Computed values

compound  symmetry  functional  calculated band gap with SOC [eV]
Ba10CuZn4W5O30  P-1  r2SCAN+U  1.91
cubic Cu2IrGa  F-43m, No. 216  DFT (r2SCAN)  0.00
triclinic ordered Hf0.875Zr0.125O2  P-1, No. 2  hybrid DFT (HSE06)  5.59
Hg3SnH4  P-1  hybrid DFT (HSE06)  0.00
orthorhombic La12Cu5Bi  Immm, No. 71  DFT (r2SCAN)  0.00
hexagonal Y3Rh9Sn3P2  P-62m, No. 189  hybrid DFT (HSE06)  0.00
tetragonal Ca2MgAu2  P4/mbm, No. 127  DFT (r2SCAN)  0.00
tetragonal Ba2CuAu3Ge4  P-4m2, No. 115  DFT (r2SCAN)  0.00
orthorhombic Ca7Pd2Au2  Imm2, No. 44  DFT (r2SCAN)  0.00
cubic Ba4InPu3O12  Im-3m, No. 229  DFT (r2SCAN)  0.00
Y3Co2Sn4  C2/m  DFT (r2SCAN)  0.00
orthorhombic AuTlSb  Pna21, No. 33  hybrid DFT (HSE06)  0.00
orthorhombic BaAuAmSe3  Cmcm, No. 63  r2SCAN+rVV10  0.00
orthorhombic Hf6IrN4  Cmcm, No. 63  hybrid DFT (HSE06)  0.00
CaPt3Si2  C2/m  DFT (r2SCAN)  0.00
tetragonal MgZrHg2  P4/mmm, No. 123  DFT (r2SCAN)  0.00
monoclinic PtTe5  P2/m, No. 10  hybrid DFT (HSE06)  0.00
orthorhombic CaPdPtAl5  Imm2, No. 44  DFT (r2SCAN)  0.00
tetragonal SrAu2Sb2  P4/nmm, No. 129  r2SCAN+rVV10  0.00
monoclinic Y2PtGa  P21/m, No. 11  DFT (r2SCAN)  0.00
monoclinic V5W7  C2/m, No. 12  DFT (r2SCAN)  0.00
rhombohedral RbK3Tl4Br8  R-3m, No. 166  hybrid DFT (HSE06)  3.82
TiNb2Ir9  P4/mmm  DFT (r2SCAN)  0.00
monoclinic RbFeNbTe3  P21/m, No. 11  r2SCAN+rVV10  0.00